Simulation summary

crystal & space group & case & method & κC/(κP + κC) at room temperature (phonon BTE, HSE06, mass substitution on one element) [%] & 4ph share of the total scattering rate of heat-carrying phonons at room temperature (HSE06 phonon BTE, mass substitution on one element) [%] & κL-weighted median phonon MFP at room temperature (HSE06 BTE, one element's atomic mass modified) [nm] & a-axis lattice thermal conductivity at room temperature (BTE, HSE06, atomic mass of one element modified) [W/mK] & BTE-calculated LTC along the b axis at room temperature using the HSE06 hybrid functional with one element assigned a different mass [W/mK] & lattice thermal conductivity along the c axis at room temperature (BTE, HSE06) with the atomic mass of one element altered [W/mK] \\
\hline
Ca4PdO6 & No. 167 & temperature: 300, mass of: Ca, mass: 87.6 & Boltzmann equation in the hybrid HSE06, with Ca's mass set to 87.6 & 16.07 & 9.5 & 12.0 & 2.61 & 2.61 & 4.02 \\
SnMo2O8 & No. 13 & temperature: 300, mass of: Mo, mass: 183.8 & Boltzmann equation in the hybrid HSE06, with Mo's mass set to 183.8 & 5.53 & 5.7 & 60.1 & 6.15 & 5.00 & 6.86 \\
CuSnON & No. 26 & temperature: 300, mass of: Sn, mass: 72.6 & Boltzmann equation in the hybrid HSE06, with Sn's mass set to 72.6 & 2.15 & 26.9 & 24.4 & 10.83 & 7.09 & 10.61 \\
chalcopyrite ZnSiAs2 & - & temperature: 300, mass of: Si, mass: 65.4 & Boltzmann equation in the hybrid HSE06, with Si's mass set to 65.4 & 0.91 & 8.2 & 267.3 & 20.36 & 20.36 & 21.66 \\